Cu2PdSi (copper palladium silicide) in C2/c, treated as non-magnetic by r2SCAN => E_form -0.26 eV/atom
FePb2Sb (iron lead antimonide) in I4/mmm by r²SCAN+rVV10 => E_form 0.11 eV/atom
Ag2CuSbO4 in P1 by r²SCAN+rVV10 => E_form -0.91 eV/atom
CuGa2RhS5 (copper gallium rhodium sulfide) in Cm by r²SCAN+rVV10 => E_form -0.73 eV/atom
Ba3YN3 in C2/m by r2SCAN => E_form -0.93 eV/atom
In2MoO5 (indium molybdenum oxide) in C2/c by r²SCAN+U => E_form -1.91 eV/atom
MnRu2O6 (manganese ruthenium oxide) in P42/mnm by r2SCAN => E_form -1.46 eV/atom
Mn3Be in Fm-3m by r2SCAN => E_form 0.02 eV/atom
La2Sn2O5 (lanthanum tin oxide) in P21/m by r²SCAN+rVV10 => E_form -2.63 eV/atom
Ta2Zn4N (tantalum zinc nitride) in R-3m by r2SCAN => E_form -0.29 eV/atom
intermetallic Mn2FeIr in P3121 by r2SCAN => E_form -0.22 eV/atom
Ag3SbO3 in P-31m by r²SCAN+rVV10 => E_form -0.80 eV/atom
CuMn(CO3)2 in P21/c by r²SCAN+U => E_form -1.55 eV/atom
Mg3TiN3 (magnesium titanium nitride) in P63/mmc by r2SCAN => E_form -0.97 eV/atom
LiCoGe (lithium cobalt germanide) in P4/nmm by r2SCAN => E_form -0.23 eV/atom
YZrIrO6 in P-1 by r2SCAN => E_form -2.58 eV/atom